Task: estimate the ωB97M-V//PBE0-D3(BJ) result for the gas-phase reaction Al(iPr-amd)(CH3)2 → Al(CH3CH(CH3)NC(CH2)NCH(CH3)CH3)(CH3) + CH4 (iPr-amd: N,N'-diisopropylacetamidinate) (remark: this method missed its lab check on main-group barriers).
Answer: ΔH‡(298 K), single step 254.1 kJ/mol

Q: What does rev-vdW-DF2//PBE0-D3(BJ) give for the gas-phase reaction CH3C(CH2)OH → CH3CCH + H2O (remark: the same calculation in ωB97M-V missed its lab check on main-group barriers)?
A: The ΔH‡(298 K), single step is 306.5 kJ/mol.

Q: What does PBE0-D3(BJ) give for the gas-phase reaction SiMe3(NHSiMe3) + HF → SiMe2F(NHSiMe3) + CH4 (remark: not checked against measurements; the barrier from the reactants' complex may be much higher)?
A: The Δ‡H (one step, 298 K, from separated reactants) is 118.3 kJ/mol and the activation entropy ΔS‡ at 298 K and 1 bar, elementary step, referenced to the isolated reactants is -156 J/(mol K).

Task: estimate the r²SCAN-D4//ωB97X-D3(BJ) result for the gas-phase reaction HF + cyclo[OSiH2OSiH2OSiH2OSiH2] → HOSiH2OSiH2OSiH2OSiH2F (second reactant: a molecular model of a siloxane ring of four Si; surface modeled: silica) (remark: not checked against measurements).
Answer: ΔH‡ (298 K, singlet path, vs. separated reactants) 56.5 kJ/mol

Task: estimate the PW6B95-D3(BJ)//ωB97X-D3(BJ) result for SiCl(CH3)3 + SiCl2 → CH3Si(CH3)2SiCl3 (insertion, gas phase) (remark: the same calculation in ωB97M-V missed its lab check on activation energies).
Answer: ΔH‡ (298 K, singlet path, vs. separated reactants) 40.6 kJ/mol

Task: estimate the ωB97M(2)//PBE0-D3(BJ) result for the gas-phase reaction Ir(EtCp)(CO)2 + H2 → IrH(CO)2 + EtCpH (remark: not checked against measurements; the saddle lies below the separated products; oxidative addition wasn't searched).
Answer: Δ‡H (one step, 298 K, from separated reactants) 168.1 kJ/mol

Q: What does r²SCAN-D4//PBE0-D3(BJ) give for the gas-phase reaction GeEt4 + H2O → GeEt3(OH) + C2H6 (remark: not checked against measurements; the barrier from the reactants' complex may be much higher)?
A: The Δ‡H (one step, 298 K, from separated reactants) is 186.9 kJ/mol.

Q: What does RPBE//PBE0-D3(BJ) give for the gas-phase reaction CH2CHCHCCH2 → CH2CCHCCH + H2 (remark: the same calculation in ωB97M-V missed its lab check on main-group barriers)?
A: The ΔH‡(298 K), single step is 321.3 kJ/mol.

Q: What does PBE0-D3(BJ) give for the gas-phase reaction P(NiPr2)3 → PH(NiPr2)2 + iPrN=CMe2 (remark: not checked against measurements)?
A: The one-step activation enthalpy at 298 K is 315.2 kJ/mol and the single-step entropy of activation, ΔS‡, at 298 K and 1 bar is 20 J/(mol K).

Q: What does r²SCAN-D4//PBE0-D3(BJ) give for the gas-phase reaction SiH3(OiPr) → SiH3(OH) + propene (remark: not checked against measurements)?
A: The one-step activation enthalpy at 298 K is 225.5 kJ/mol.

Q: What does ωB97M-V//PBE0-D3(BJ) give for the gas-phase reaction Se(NiPr2)2 → Se(NHiPr)(NiPr2) + propene (remark: not checked against measurements)?
A: The one-step activation enthalpy at 298 K is 268.5 kJ/mol, the Δ‡G (one step, 298 K, 1 bar) is 272 kJ/mol, the Δ‡G (one step, 500 K, 1 bar) is 273 kJ/mol and the Δ‡G (one step, 700 K, 1 bar) is 274 kJ/mol.

Q: What does CCSD(T)//PBE0-D3(BJ) give for the gas-phase reaction Ga(OEt)3 → GaH(OEt)2 + MeCHO (remark: not checked against measurements)?
A: The one-step activation enthalpy at 298 K is 155.2 kJ/mol.

Task: estimate the PW6B95-D3(BJ)//ωB97X-D3(BJ) result for the gas-phase protolysis Ru(CH3)Cp(CO)2 + N2H4 → Ru(NH2NH)Cp(CO)2 + CH4 (remark: the same calculation in ωB97M-V missed its lab check on activation energies).
Answer: ΔH‡ (298 K, singlet path, vs. separated reactants) 178.0 kJ/mol

Task: estimate the PW6B95-D3(BJ)//ωB97X-D3(BJ) result for the gas-phase abstraction pathway from AlCl3 + CH3 to AlCl2 + CH3Cl (remark: the same calculation in ωB97M-V missed its lab check on activation energies; the saddle lies below the separated products).
Answer: ΔH‡ (298 K, doublet path, vs. separated reactants) 106.9 kJ/mol

Task: estimate the ωB97M-V//PBE0-D3(BJ) result for the gas-phase reaction ZnH(OEt) → ZnH(OH) + C2H4 (remark: not checked against measurements).
Answer: one-step activation enthalpy at 298 K 252.5 kJ/mol, Δ‡G (one step, 298 K, 1 bar) 252 kJ/mol, Δ‡G (one step, 500 K, 1 bar) 251 kJ/mol and Δ‡G (one step, 700 K, 1 bar) 250 kJ/mol

Task: estimate the PBE0-D3(BJ)//ωB97X-D3(BJ) result for the gas-phase reaction Si(CH3)2(N(CH3)2)2 + SiH(NH2)3 → SiH(CH3)2(N(CH3)2) + Si(NH2)3(N(CH3)2) (second reactant: a molecular model of a hydride on nitride; surface modeled: silicon nitride) (remark: not checked against measurements).
Answer: ΔH‡ (298 K, singlet path, vs. separated reactants) 83.3 kJ/mol

Task: estimate the ωB97M(2)//PBE0-D3(BJ) result for the gas-phase reaction SiH3(NHMe) → SiH4 + HN=CH2 (remark: not checked against measurements).
Answer: one-step activation enthalpy at 298 K 344.6 kJ/mol

Q: What does ωB97M-V//PBE0-D3(BJ) give for the gas-phase reaction Ir(thd)(chd) + H2 → IrH(chd) + Hthd (chd: 1,3-cyclohexadiene, thd: 2,2,6,6-tetramethyl-3,5-heptanedionato) (remark: not checked against measurements; the saddle lies below the separated products; oxidative addition wasn't searched)?
A: The Δ‡H (one step, 298 K, from separated reactants) is 107.8 kJ/mol, the one-step Gibbs activation energy at 298 K and 1 bar with respect to the free reactants is 138 kJ/mol, the one-step Gibbs activation energy at 500 K and 1 bar with respect to the free reactants is 160 kJ/mol and the one-step Gibbs activation energy at 700 K and 1 bar with respect to the free reactants is 184 kJ/mol.

Task: estimate the ωB97M-V//ωB97X-D3(BJ) result for the homogeneous gas reaction in which GeCl4 and AlI3 swap ligands to yield GeCl3I and AlClI2 (remark: not checked against measurements).
Answer: ΔH‡ (298 K, singlet path, vs. separated reactants) 35.8 kJ/mol

Q: What does r²SCAN-D4//PBE0-D3(BJ) give for the gas-phase reaction AlH2(NiPr2) → AlH3 + iPrN=CMe2 (remark: not checked against measurements; the saddle lies below the separated products)?
A: The one-step activation enthalpy at 298 K is 105.5 kJ/mol.

Q: What does ωB97M(2)//PBE0-D3(BJ) give for the gas-phase reaction Bi(OMe)3 + NH3 → Bi(NH2)(OMe)2 + MeOH (remark: not checked against measurements; the barrier from the reactants' complex may be much higher)?
A: The Δ‡H (one step, 298 K, from separated reactants) is 39.4 kJ/mol.

Q: What does CCSD(T)//PBE0-D3(BJ) give for the gas-phase reaction Si(NEtMe)(OMe)3 → Si(NHMe)(OMe)3 + C2H4 (remark: not checked against measurements)?
A: The one-step activation enthalpy at 298 K is 286.3 kJ/mol.

Q: What does PBE0-D3(BJ) give for the gas-phase reaction SiMe3(OEt) → SiMe3(OH) + C2H4 (remark: not checked against measurements)?
A: The one-step activation enthalpy at 298 K is 262.9 kJ/mol and the single-step entropy of activation, ΔS‡, at 298 K and 1 bar is 5 J/(mol K).

Task: estimate the ωB97M(2)//PBE0-D3(BJ) result for the gas-phase reaction GaMe2(NHMe) → GaHMe2 + HN=CH2 (remark: not checked against measurements).
Answer: one-step activation enthalpy at 298 K 166.1 kJ/mol

Task: estimate the ωB97M-V//PBE0-D3(BJ) result for the gas-phase reaction TeH(OH) → Te + H2O (remark: not checked against measurements; the products need a change of spin).
Answer: one-step activation enthalpy at 298 K 172.5 kJ/mol, Δ‡G (one step, 298 K, 1 bar) 174 kJ/mol, Δ‡G (one step, 500 K, 1 bar) 175 kJ/mol and Δ‡G (one step, 700 K, 1 bar) 176 kJ/mol

Task: estimate the ωB97M(2)//PBE0-D3(BJ) result for the gas-phase reaction GeH3(NEtMe) → GeH4 + MeN=CHMe (remark: not checked against measurements).
Answer: one-step activation enthalpy at 298 K 314.4 kJ/mol

Task: estimate the CCSD(T)//ωB97X-D3(BJ) result for the reaction of SiBr4 with HI to form SiBr3I and HBr in the gas phase (remark: the same calculation in ωB97M-V missed its lab check on activation energies; its basis overbinds saddles with such heavy atoms, so the barrier is probably too low).
Answer: ΔH‡ (298 K, singlet path, vs. separated reactants) 177.8 kJ/mol

Task: estimate the PBE0-D3(BJ) result for the gas-phase reaction Rh(acac)(chd) + H2 → RhH(chd) + Hacac (acac: acetylacetonato, chd: 1,3-cyclohexadiene) (remark: not checked against measurements; the saddle lies below the separated products; oxidative addition wasn't searched).
Answer: Δ‡H (one step, 298 K, from separated reactants) 91.9 kJ/mol and activation entropy ΔS‡ at 298 K and 1 bar, elementary step, referenced to the isolated reactants -101 J/(mol K)

Task: estimate the r²SCAN+rVV10//PBE0-D3(BJ) result for the gas-phase reaction SiH3I → SiHI + H2 (remark: the same calculation in ωB97M-V missed its lab check on main-group barriers).
Answer: ΔH‡(298 K), single step 229.6 kJ/mol

Task: estimate the r²SCAN-D4//ωB97X-D3(BJ) result for the gas-phase reaction Si(CH3)2(N(CH3)2)2 + B(OH)(OSiH3)2 → Si(CH3)2(N(CH3)2)(OB(OSiH3)2) + HN(CH3)2 (second reactant: a molecular model of boron's hydroxyl; surface modeled: silica) (remark: not checked against measurements; part of the path wasn't followed, so the barrier may be higher).
Answer: ΔH‡ (298 K, singlet path, vs. separated reactants) 40.7 kJ/mol

Task: estimate the PBE0-D3(BJ)//ωB97X-D3(BJ) result for the gas-phase reaction SiCl3(CH2CH2CH3) + Si(O)(OSiH3)3 → SiCl3(CH2CH2CH2) + Si(OH)(OSiH3)3 (second reactant: a molecular model of a non-bridging oxygen, which is an Si-O radical; surface modeled: silica) (remark: not checked against measurements).
Answer: ΔH‡ (298 K, doublet path, vs. separated reactants) -33.1 kJ/mol

Task: estimate the r²SCAN-D4//ωB97M-V result for the gas-phase reaction GaBr3 + NH3 → GaBr2(NH2) + HBr (remark: not checked against measurements; the saddle lies below the separated products; the barrier from the reactants' complex may be much higher).
Answer: Δ‡H (one step, 298 K, from separated reactants) 43.3 kJ/mol